hexagonal MnNbSi (space group P-62m)
functional: r²SCAN+rVV10
magnetic moment: 0.8 μ_B/atom

Ti2Nb3N5 (space group P-6m2)
functional: MACE-MPA-0 (machine-learned potential)
V/N: 10 Å^3/atom

HfFeCoNi (space group Pmm2)
functional: DFT-r2SCAN
near-Fermi-level density of states (DOS, window half-width ≈ 0.2 eV): 0.638 states/eV per atom
Fermi velocity averaged over the Fermi surface: 2.937 10⁵ m/s
spin polarisation in the vicinity of the Fermi level: -54.48 %
largest local magnetic moment (spin contribution): 2.878 μB

monoclinic V2La2O9 (space group C2/m), in the unit cell of La2Ta2O9
functional: DFT-PBE
near-Fermi-level density of states (DOS, window half-width ≈ 0.4 eV): 0.164 states/eV per atom